- hafnon (HfSiO4), Ti_Hf, net spin 0 μB at charge 0 and 1 μB at charge -1: HSE06 hybrid DFT configuration-coordinate difference ΔQ between the q = 0 and q = -1 equilibrium geometries 1.52 amu^½ Å, ΔR_max between charge states 0 and -1 0.10 Å